Computed values

compound; space group; case; theory; remark; ⁹¹Zr isotropic hyperfine coupling constant [MHz]
HfZrO4; Pc, No. 7; (F_O–Y_Zr) defect complex, polar orthorhombic phase, Hf and Zr in alternate (001) planes, charge +1, spin 1/2, on the O site with 1 Hf and 2 Zr at a mean 2.11 Å, about C1 symmetry, nucleus: Zr with 7 O at 1.99 to 2.27 Å, 3.11 Å from the atom with the most spin; PBEsol on HSE06 geometries; "a lower, rearranged state exists; the isotropic part is numerically unsure by about 3 MHz; the isotropic part lacks core polarization"; 2.03
monoclinic ZrO2; P2_1/c, No. 14; (Al_Zr–La_Zr) defect complex, charge -1, spin 1/2, about C1 symmetry, nucleus: Zr with 7 O at 2.03 to 2.36 Å, 2.15 Å from the atom with the most spin; r2SCAN on HSE06 geometries; "this charge is never the stable one; the isotropic part is numerically unsure by about 3 MHz; the isotropic part lacks core polarization; in a test radical the isotropic part was over 25% off the all-electron value"; 12.2
ZrSiO4; I4_1/amd, No. 141; (La_Zr–Y_Zr) defect complex, charge 0, spin 1, about C1 symmetry, nucleus: Zr with 8 O at 2.05 to 2.30 Å, 2.12 Å from the atom with the most spin; PBEsol on HSE06 geometries; "the defect's images may have set the spin's place; the isotropic part is numerically unsure by about 3 MHz; the isotropic part lacks core polarization"; 3.75